cubic Y2O3, Zr_Y–Al_Y pair / HSE06 / total magnetic moment in charge state +2: 1 Bohr magnetons / total magnetic moment in charge state +1: 0 Bohr magnetons / total magnetic moment in charge state 0: 1 Bohr magnetons / total magnetic moment in charge state -1: 0 Bohr magnetons
Y2Si2O7 (P21/m), (001) surface, ending in half a plane of Y over O and 2 O / r2SCAN / shift of the outer Y atoms toward the vacuum, relative to the slab midplane: -0.37 Å
Ta2GaC MAX phase (P63/mmc) / r2SCAN / Ta–C nearest-neighbor distance: 2.18 Å / Ta–Ga nearest-neighbor distance: 2.81 Å
CrSbS4 (#12) / r2SCAN+rVV10 / Cr–S nearest-neighbor distance: 2.41 Å / Sb–S nearest-neighbor distance: 2.48 Å
AlTiW2O8 (#2), (100)-oriented surface, terminated by 4 O over AlTiW2 / r2SCAN+U / isotropic surface stress f (tensile positive): 1.5 N/m
c-Si, Au_Si center / r2SCAN with HSE06 band edges / emission linewidth at room temperature for electron capture by the +1 charge state: 0.21 eV
La4SiO8 (#62), H_i center, at the defect's most favorable μ limit / r2SCAN with HSE06 band edges / charge-state +1 formation energy (E_F at the VB maximum): -1.80 eV / charge-state -1 formation energy (E_F at the VB maximum): 4.80 eV
Cu2CdGeTe2Se2 (#42), Sb_Ge center / r2SCAN+rVV10 with HSE06 band edges / number of unpaired electrons (q = +1): 0.00 / number of unpaired electrons (q = 0): 1
CoSnBr6 (#15) / r2SCAN+U+rVV10 / net spin moment: 0.0 Bohr magnetons per atom
4H-SiC, N_i–P_C pair / HSE06 (remark: N_i can rearrange into a lower defect) / binding energy ((P_C–N_i)²⁺ formed from P_C¹⁺ + N_i¹⁺, isolated defects minus complex): -0.65 eV / binding energy ((P_C–N_i)⁰ formed from P_C¹⁺ + N_i¹⁻, isolated defects minus complex): 0.55 eV
Sb4Se3S3 (P21/m), (103) surface, ending in Se over S (out of SbS2), SbSe, 2 Sb, SbS (out of SbS2) and Se, from the bulk band edges / HSE06 / electron affinity (EA): 4.2 eV
Cu2InAlTe4 (#121), H_i center / r2SCAN+rVV10 with HSE06 band edges / (1+/1-) defect level above the top of the valence band: 0.52 eV / (1+/1-) defect level below the bottom of the conduction band: 0.67 eV